formula, space group, theory, theoretical band gap [eV]
Ba24Ge7TaO40, I-4m2, r²SCAN, 0.00
ScAlO3, "R-3, #148", HSE06, 6.37
Pd4AuIn, "P4/mmm, #123", r2SCAN+rVV10, 0.00
La6IrO12, "R-3, #148", HSE06, 2.26